Simulation summary

- MgAu2Ga [No. 194], (10-11) facet: r²SCAN+rVV10 γ_surf 1.19 J/m^2
- Cu8Ir(BC2N2)(BC4N4)7(CN)N [No. 1]: r²SCAN rigidity modulus 7 GPa, Young modulus 21 GPa